Compound	Space group	System	Theory	Remark	ΔEb for hole capture, q = 0 (classical, from potential energy curves along the configuration coordinate) [eV]
4H-SiC	No. 186	Si–F defect pair (Si_C–F_i), at a hexagonal (h) C lattice site, total spin moment 0 μB in the +1 charge state and 1 μB in the 0 charge state, a metastable rather than ground state in the +1 charge state	HISS	one charge is never the lowest (negative U); one vibration describes it poorly; such barriers missed their lab check, and real ones can be far lower	0.27